First-principles data

## aqueous conversion of [Ni(NH3)2(OH)(H2O)3]⁺ (octahedral, triplet) to [Ni(NH3)2(OH)(H2O)2]⁺ (square pyramidal, triplet), water in the balanced reaction taken as liquid
LC-ωPBE-D3(BJ)/SMD//B3LYP-D4 with no outer waters results
remark: not checked against measurements
standard Gibbs energy change at 25 °C: 0.4 kJ/mol

## gaseous MoO, name: molybdenum monoxide
binary-encounter-Bethe (BEB) theory on Hartree-Fock orbitals with an ωB97M-V threshold results
remark: not checked against measurements; Hartree-Fock's electronic state may differ from DFT's
electron-impact ionization rate coefficient (Maxwellian electrons, kT = 2 eV): 5.8e-16 m³/s
electron-impact ionization rate coefficient (Maxwellian electrons, kT = 3 eV): 3.1e-15 m³/s
electron-impact ionization rate coefficient (Maxwellian electrons, kT = 5 eV): 1.4e-14 m³/s
electron-impact ionization rate coefficient (Maxwellian electrons, kT = 10 eV): 5.7e-14 m³/s

## indium(III) nitride (space group P6₃mc, hexagonal), Ti substituting for In at the I1 intrinsic stacking fault on (0001), in the q = +1 charge state
r2SCAN results
Bader charge of Ti (on the site nearest the fault plane): 2.05 e
distance from Ti to its nearest atom (on the site nearest the fault plane): 1.96 Å
Bader charge of Ti (far from the fault): 2.05 e
distance from Ti to its nearest atom (far from the fault): 1.949 Å

## AlCu₃ (space group Pmmn, orthorhombic), Al vacancy, cell chosen so that a < b
RPBE results
remark: the same calculation in r2SCAN missed its lab check on diffusion in compounds; its lowest form is Cu vacancy plus Cu on Al's site
effective formation energy (stoichiometric crystal at 300 °C): 1.19 eV

## the reaction 8 Al3Sc(s) + Sc(MeCp)3(g) → 6 Al4C3(s) + 9 ScH2(s) + 3/2 H2(g)
rev-vdW-DF2 results
remark: this method missed its lab check, putting depositions too far uphill
electronic reaction energy: -10.09 eV
reaction free energy with each gas at 1 bar (200 °C): -10.74 eV
reaction free energy with each gas at 1 bar (300 °C): -10.38 eV
reaction free energy with each gas at 1 bar (400 °C): -10.03 eV

## aqueous conversion of [Co(C2H6O7P2)(H2O)4] (octahedral, quartet, ligand bound by 2 phosphoryl O, protonated at alcohol O and phosphoryl O ×2) to [Co(C2H6O7P2)(H2O)5] (octahedral, quartet, ligand bound by 1 phosphoryl O, protonated at alcohol O and phosphoryl O ×2), balanced by liquid water; ligand, in any protonation state: 1-hydroxyethane-1,1-diphosphonate
r²SCAN-D4/SMD//B3LYP-D4 with no outer waters results
remark: not checked against measurements
standard Gibbs energy change at 25 °C: 6.3 kJ/mol

## an extra Mo atom in amorphous Zn2SiO4, mean over cells' lowest sites
r²SCAN+rVV10 on r²SCAN geometries results
remark: not checked against measurements; a learned potential made the glass; an electronic state is unsure; a charge between them is left out, as it didn't stay on the guest
transition level above valence band (+3/+1): 1.93 eV

## amorphous In-Ga-Zn oxide (In:Ga:Zn = 4:2:3), Zn atom (bonded to 3 O; to 4 O without the defect; 2.62 Å from the defect) at an O vacancy holding one H (charge +1; as H on metal; the missing O was bonded to 2 In and 2 Zn; nearest metals In at 2.0 Å, Zn at 2.2 Å, In at 2.3 Å, Zn at 2.6 Å and In at 3.4 Å)
LAK on r²SCAN geometries results
remark: such values missed their lab check; a learned potential made the glass
quadrupole coupling C_Q of ⁶⁷Zn: 55.6 MHz

## Ir_6 on single-layer WSe₂, most favorable adsorption geometry found, cluster unreacted with the surface
r²SCAN+rVV10 results
remark: this method missed its lab check
binding energy per atom against isolated adatoms (positive if bound): 2.08 eV
energy to detach one atom as an isolated adatom: 2.98 eV
energy per atom relative to the bulk metal: 2.96 eV
binding energy per atom against free atoms (positive if bound): 4.62 eV
energy to split into adsorbed clusters of 3 and 3 atoms: 5.06 eV

## cobalt (space group P6₃/mmc, hexagonal), random substitution of cobalt by phosphorus, defect-to-lattice-site ratio 3.1:100, initial spin moments aligned parallel
PBEsol results
rough share of the projected density of states at the Fermi level (on Co): 100 %
rough share of the projected density of states at the Fermi level (on P): 0.0 %

## bare cubic TaN(100), distorted, surface Ta atom (bonded to 5 N, and to O of the adsorbate; 0.7 Å below the adsorbate-free surface's top heavy atom) beside intact adsorbed H2O, coverage 0.65 per nm²
r²SCAN+rVV10 results
remark: the thin slab distorts; the surface is metastable, as it has a lower form; at best metastable, as a reacted form is lower
shortest bond length Ta-N: 2.21 Å
longest bond length Ta-N: 2.29 Å
bond length Ta-O (to the adsorbate): 2.26 Å

## vacant O site in low-density amorphous InGaZnO₄ (mass density 5.53 g/cm³), site-averaged (5 sites), O site coordinated by 2 In + 1 Ga
HSE06 results
remark: a learned potential made the glass; probably too shallow; leaves out levels buried in the valence band; some of its traps are shallow in r2SCAN, and may ionise in a larger cell
filled Kohn-Sham defect level relative to the conduction band minimum (charge 0): -1.64 eV

## β-silicon nitride, H-H pair (Hᵢ–Hᵢ), energetically preferred configuration in each charge state
HSE06 results
remark: the pair may not be bound; not checked against measurements
relaxation volume (charge +2, Fermi level at the valence band top): 4.7 Å³
relaxation volume (charge +2, Fermi level at the conduction band bottom): 9.1 Å³
slope of the formation energy with tensile biaxial strain in the (001) plane (charge +2, Fermi level at the valence band top): -164 meV/%
slope of the formation energy with tensile strain under uniaxial stress along [100] (charge +2, Fermi level at the valence band top): -47 meV/%

## O vacancy near the amorphous HfO₂/amorphous InGa₃Zn₂O₈ interface, 2.0 Å into the amorphous HfO2 from interface 2, total charge +1, reaction: H in the O vacancy → the vacancy + H on a nearby anion
HSE06 + transition-state theory with a kT/h prefactor results
remark: one path at one site in one model; may include a change elsewhere in the stack; not checked against measurements
log10 of the zero-point-corrected forward rate per second (at 125 °C): -16.0
log10 of the zero-point-corrected forward rate per second (at 400 °C): -4.0

## CH3C(CH2)CH3 adsorbed on Al/Rh-terminated RhAl(110)
detailed balance with unit sticking on rev-vdW-DF2 results
remark: this method missed its lab check on binding energies
log10 of the desorption rate constant in s⁻¹ (200 °C): 8.1
log10 of the desorption rate constant in s⁻¹ (300 °C): 9.6
log10 of the desorption rate constant in s⁻¹ (400 °C): 10.7

## gas-phase ion-pair formation e⁻ + Ir(chd) → Ir⁻ + chd⁺ + e⁻, chd: 1,3-cyclohexadiene
ωB97M-V//ωB97X-D3(BJ) results
remark: not checked against measurements; unsure, as CCSD(T) disagrees
thermochemical threshold energy at 0 K: 8.61 eV

## silicon (100)-(2×1) with a single hydrogen on each dimer atom, etch step (*Si)2(*SiH)Si(OH) + H2O(g) + NH3(g) → (*Si)2Si(OH)2 + *SiH2 + NH3(g) (H2O breaking the Si-Si dimer bond, with NH3 as the proton's relay), cell area 1.18 nm²
ωB97M-V//r²SCAN+rVV10 results
remark: not checked against measurements
co-adsorption energy of both molecules before reaction (negative if bound): -0.86 eV
reaction energy (from the separated reactants to the separated products): -1.23 eV
reaction energy (from the separated reactants to the adsorbed products, before desorption): -1.77 eV
desorption energy of the gaseous product: 0.54 eV

## bare W(110), reaction [CH3S]* + Hf(NMe2)4 → NMe2* + [CH3S]Hf(NMe2)3 (Hf(NMe2)4 = tetrakis(dimethylamido)hafnium) at a full inhibitor layer of methanethiol (bound by MeSH → CH3S* + ½ H2; 8.1 per nm²), less one molecule per cell,, 1.48 nm² cell, gas at 10 Pa
transition-state theory on optB88-vdW//r²SCAN+rVV10 results
remark: not checked against measurements; an inhibitor lifts off the surface, over an unknown barrier; from a constrained structure, not a true saddle; the reference layer relaxed to a lower form; with estimated vibrations
log10 of the rate constant of the reaction from the adsorbed state in s⁻¹ (250 °C): -23.2

## methylated amorphous SiO₂ with 2.8 Si-CH₃/nm² and 1.4 OH/nm² (model of SiOCH), reaction O-H* + Ru(cymene)(chd) → O-Ru(chd)(cymene·H)* (Ru(cymene)(chd) = (1,3-cyclohexadiene)(p-cymene)ruthenium), cell footprint 1.45 nm², gas pressure set to 10 Pa
transition-state theory on r²SCAN+rVV10 results
remark: this method missed its lab check on sticking probabilities; a lower path may exist; one patch of a glass that a learned potential made; the slab may have a lower form; with estimated vibrations
log10 of the prefactor of the reaction from the adsorbed state in s⁻¹ (250 °C): 12.0
log10 of the rate constant of the reaction from the adsorbed state in s⁻¹ (250 °C): -3.3

## gas-phase dissociative ionization e⁻ + CH2SiMe3 → CH3Si(CH)(CH3)2⁺ (rearranged) + H + 2 e⁻, parent molecule: trimethylsilylmethyl radical
r²SCAN-D4//ωB97X-D3(BJ) results
remark: not checked against measurements
thermochemical threshold energy at 0 K: 10.07 eV

## reaction CH₃C(CH₂)OH* → CH₃C(CH)OH* + H* on Ru/Si-terminated CsCl-type RuSi(110)
RPBE//rev-vdW-DF2 results
activation barrier from the adsorbed reactant: 1.21 eV
energy of the transition state relative to the gas-phase reactant: 1.21 eV

## first intermediate in the aqueous cleavage of the Hf-O bond of Hf(OH)3-OAl(OH)2(H2O) (a cluster model of doped or mixed HfO2) by HF2⁻, 3 further explicit waters, etchant at 1 mol/L, a path on which the metal first binds the new group; at this point: with the bond whole and a new group other than water on the metal
B3LYP-D4/C-PCM results
Hf-O distance (bond to the leaving group): 2.228 Å
Hf-F distance (new bond): 1.995 Å
angle between the new bond and the bond to the leaving group: 90 degrees

## the gas-phase dissociative electron attachment e⁻ + Rh(OMe)3 → Rh(OMe)2⁻ (rearranged) + OCH3
r²SCAN-D4//ωB97X-D3(BJ) results
remark: not checked against measurements
thermochemical threshold energy at 0 K: 0.85 eV

## pair of neutral Zn and Sn atoms in vacuum, lowest-energy state found, with respect to the isolated atoms
scalar-relativistic MP2 results
remark: not checked against measurements
interaction energy (1.4 Å apart): 26.99 eV
interaction energy (1.5 Å apart): 17.38 eV
interaction energy (1.6 Å apart): 11.13 eV
interaction energy (1.8 Å apart): 4.355 eV
interaction energy (2 Å apart): 1.403 eV
interaction energy (2.2 Å apart): 0.146 eV